First-principles data

the gas-phase dissociation WF2Cl3⁺ → WFCl3 + F⁺ by ωB97M-V//ωB97X-D3(BJ) (remark: not checked against measurements) -> E_diss at 0 K 13.13 eV
*CH3CCH2 → *CH3CCH + *H on C54-TiSi2(111) (Si-terminated) by harmonic transition-state theory on RPBE//rev-vdW-DF2 -> decadic logarithm of the forward rate coefficient in s⁻¹ at 200 °C 7.4, decadic logarithm of the forward rate coefficient in s⁻¹ at 300 °C 8.4, decadic logarithm of the forward rate coefficient in s⁻¹ at 400 °C 9.1, log10 of the reverse rate constant in s⁻¹ at 300 °C, per site at unit coverages 7.1
aqueous conversion of [MoOF(OH)4]²⁻ (distorted octahedral, doublet) to [MoO2F(OH)2]²⁻ (trigonal bipyramidal, doublet), balanced by liquid water by ωB97M-V/SMD//B3LYP-D4 with no outer waters (remark: not checked against measurements) -> standard free energy change ΔG° at 25 °C 1.5 kJ mol⁻¹
acidic Si–O hydrolysis (cluster: Si(OH)3-OSiH3, model for: SiO2, etchant: aq. H3O⁺), 3 further explicit waters, etchant at 1 mol/L, an alternative to the lowest path found, associative path by ωB97M-V/C-PCM//B3LYP-D4 (remark: this method missed its lab check; probably too high, as the hydronium must stay beside the bond) -> ΔG‡(25 °C, largest rise from reactants or any earlier minimum) 92.4 kJ mol⁻¹
a-InZnO (In:Zn = 5:1), In atom (bonded to 6 O; 3.13 Å from the defect) at interstitial H (charge +1; as a hydroxyl; nearest metals In at 2.6 Å, In at 2.7 Å, In at 2.7 Å, In at 2.8 Å and In at 3.0 Å) by r2SCAN (remark: such values missed their lab check, which had only other elements; a learned potential made the glass) -> ¹¹⁵In quadrupolar coupling constant C_Q 342 MHz, quadrupolar asymmetry 0.26
Si, phosphorus interstitial defect (P_i) by HSE06 (remark: a lower state may be missing; this method missed its lab check) -> q_max (stable charge states) 1 e, q_min (lowest stable charge state) -1 e
am-InGaZnO4, O atom (bonded to 3 In; 2.80 Å from the defect) at an O vacancy holding one H (charge +1; as H on metal; the missing O was bonded to 2 In and 1 Ga; nearest metals Ga at 1.9 Å, In at 2.1 Å, In at 2.7 Å, In at 3.5 Å and In at 3.6 Å) by r2SCAN (remark: not checked against measurements; a learned potential made the glass; without the cell's charged background, about 0.2 eV higher per unit of positive charge; with the core hole its sign may differ) -> ΔEB(O 1s, initial state) with respect to the pristine-film O average -0.26 eV, O 1s BE shift (initial state only, same atom, defective minus pristine) 0.27 eV
Mn at the Σ5 (001) twist grain boundary in fcc Ir, one solute atom per 0.74 nm² by PBEsol (remark: only its sign in r2SCAN was checked against measurements) -> change in Griffith work of interfacial separation per solute atom (Rice-Wang, negative if embrittling), solute at the energetically preferred site on either fracture surface 0.07 eV